First-principles data

According to r2SCAN+rVV10, the monoclinic HgReCl₆(133̄) surface [C2, #5] has an E_surf of 0.23 J m⁻². At the r2SCAN+U level, orthorhombic Ni₃HfO₅ [Cmcm, #63] shows a magnetic moment of 0.00 Bohr magnetons per atom. At the r2SCAN meta-GGA level, the cubic TaReOsAl(331) surface [F4̄3m, #216] shows an E_surf of 3.18 J m⁻². At the r2SCAN+rVV10 level, tetragonal Li₂SrF₄ [I4̄, #82] shows a computed band-gap energy of 7.90 eV. At the r2SCAN meta-GGA level, orthorhombic Ba₂Sc₂Se₅ [Pnma, #62] shows a calculated density of 4.77 g cm⁻³, an energy relative to competing phases of 80 meV/atom and a cohesive energy of the solid of 4.86 eV/atom. According to r2SCAN meta-GGA, tetragonal BaAl₂ZrO₆ [I4/mmm, #139] has a mean atomic volume of 10.6 A^3/atom. At the r2SCAN meta-GGA level, the monoclinic Lu₂TaMnC₃(001) surface [Cm, #8] shows an E_surf of 1.86 J m⁻². According to r2SCAN+rVV10, monoclinic BiGaZrO₅ [C2, #5] has a ΔEf of -2.51 eV/atom. At the r2SCAN+rVV10 level, ZnAl2GeSe6 [Fdd2] shows a magnetic moment of 0.00 Bohr magnetons per atom. According to r2SCAN meta-GGA, the cubic ZrFe₃Co₈Al₄(100) surface [Pm3̄m, #221] has an E_surf of 2.60 J m⁻². According to r2SCAN meta-GGA, monoclinic Zn₄BeO₅ [P2₁/c, #14] has a computed Eg^dir of 2.05 eV. According to r2SCAN meta-GGA, Sc2Ir2B [C2/m] has a mean atomic volume of 14.8 A^3/atom. According to r2SCAN+U, monoclinic Ni₂NbO₅ [Cc, #9] has a maximum magnetic moment on an individual atom of 1.58 Bohr magnetons, a magnetic polarization J of 0.00 T and a min(E_non-FM) − EFM of -4 meV per magnetic atom. According to r2SCAN+U+rVV10, TiSnO2 [P2/m] has a mean atomic volume of 14.9 A^3/atom. At the r2SCAN+rVV10, at 300 K with vibrations level, Ca2SnS4 [Pbam] shows a phonon-corrected volume V at 300 K from the r2SCAN meta-GGA of 22.87 A^3/atom. At the r2SCAN meta-GGA level, orthorhombic SrMgIn₂O₅ [Pbam, #55] shows a calculated density of 6.11 g cm⁻³, an energy relative to competing phases of 76 meV/atom and a cohesive energy of the solid of 4.83 eV/atom. At the r2SCAN+D4 level, monoclinic Bi₆Po₂Te₄Se₃ [C2/m, #12] shows a mean atomic volume of 33.7 A^3/atom. At the r2SCAN meta-GGA level, monoclinic La₅Al₁₂ [C2/m, #12] shows a bulk modulus of 62 GPa. According to r2SCAN meta-GGA, orthorhombic Ba₂Fe₂O₅ (dibarium ferrite) [Ama2, #40] has an energy relative to competing phases of 26 meV/atom. According to r2SCAN meta-GGA, the monoclinic MgB₂C₆(001) surface [P2₁/c, #14] has a vacuum work function of 3.08 eV. At the r2SCAN meta-GGA level, hexagonal Y₂Mg₄C₃Se [P6₃/mmc, #194] shows a magnetic moment of 0.00 Bohr magnetons per atom. According to r2SCAN meta-GGA, trigonal TaGaC [P3m1, #156] has a magnetic moment of 0.00 Bohr magnetons per atom. According to r2SCAN meta-GGA, the cubic HfMn₃Rh₄(211) surface [Im3̄m, #229] has a vacuum work function of 4.17 eV. At the r2SCAN+rVV10 level, K3TiMnFeAs4 [Aem2] shows a maximum magnetic moment on an individual atom of 4.02 Bohr magnetons, a magnetic polarization J of 0.00 T, a magnitude of the spin polarisation P at the Fermi energy of 0.00 % and a min(E_non-FM) − EFM of -166 meV per magnetic atom.